Formula  System  Method  Remark  Stable charge across the gap of amorphous InGaZnO4 [e]
Si_Ga defect near the interface between amorphous SiO₂ and the amorphous InGaZnO₄ beneath it  4-coordinated site (all O) in amorphous InGaZnO₄, 3.0 Å away from interface 2  HSE06 hybrid DFT  one site in one model; shallow levels aren't counted  1
In_Al defect near the interface between amorphous Al₂O₃ and the amorphous InGaZnO₄ beneath it  5-coordinated site (all O) in amorphous Al₂O₃, 4.5 Å away from interface 2  r2SCAN meta-GGA  one site in one model; shallow levels aren't counted  0.00